At the r2SCAN+U level, pyroxmangite (manganese metasilicate) [P-1] shows a K0 of 99 GPa. As measured, MnSiO3 (clinopyroxene P21/c) has a bulk modulus of 102 GPa.
According to r²SCAN, Cs2Pb2O3 [I213] has a K0 of 20 GPa.
According to r²SCAN, Ca3Ta2Nb2O8F2 [P21/m] has a K0 of 149 GPa.
At the r²SCAN level, lithium aluminum hydride [Cmmm] shows a K0 of 39 GPa.
According to r²SCAN, AgHgZnInSeS3 [Pc] has a K0 of 60 GPa.
At the r²SCAN level, calcium tetraboride [P4/mbm] shows a K0 of 149 GPa.
At the r²SCAN level, thallium metaborate [R-3c] shows a K0 of 31 GPa.
At the r2SCAN+U level, CrRhF6 [R32] shows a K0 of 57 GPa.